compound, symmetry, system, functional, result, measured
body-centered cubic SF6, -, P = 2 GPa, HISS, calculated direct band gap 10.84 eV, -
K2ScTlI6, R3, -, SCAN, calculated direct band gap 2.692 eV, -
Rb4SiCN4, C2/m, -, HLE17, calculated direct band gap 1.892 eV, -
brownmillerite Sr2In2O5, Ima2, -, LDA, calculated direct band gap 0.933 eV, -
ordered Sr0.5Ca0.5O, P4/mmm, P = 2 GPa, LDA, calculated direct band gap 3.173 eV, -
scheelite-type YAsO4, -, -, GW (G0W0 from HSE06), calculated direct band gap 7.494 eV, -
ordered Zn0.5Mg0.5Se0.25Te0.75, R3m, uniaxial [11-20] strain of +2%, rSCAN, calculated direct band gap 1.899 eV, -
ordered In0.5Al0.5N, R-3m, P = 5 GPa, DD-PBE0, calculated direct band gap 3.566 eV, "In0.5Al0.5N (alloy, wurtzite, P63mc): optical gap = 2.56 eV (film, sputtered on sapphire, degenerate n-type 10^20-10^21 cm-3, Burstein-Moss shifted)"
ZnAl2SiN4, I-42m, -, HSE06, calculated direct band gap 4.759 eV, -
ScGa4AlAs6, P3m1, -, DD-RSH-CAM, calculated direct band gap 1.658 eV, -
ordered Sr2Si0.5Ge0.5O4, F222, "[100], [001] shear strain component = +1.5%", HSE06, calculated direct band gap 5.483 eV; E(ε) − E(0) 0.346 meV/atom; stress in shear 0.473 GPa, -
ordered In0.2Al0.8As0.2Sb0.8, R3m, uniaxial [11-20] strain of +0.75%, HSE06, calculated direct band gap 0.500 eV, -